Computed values

formula  symmetry  system  theory  remark  Ω_rel for q = +3 with EF at the valence-band maximum [Å3]  Ω_rel for q = +3 with EF at the conduction-band minimum [Å3]
wurtzite gallium nitride  P63mc, #186  W interstitial, ground-state configuration along the migration path  r²SCAN  not checked against measurements  22.1  39.2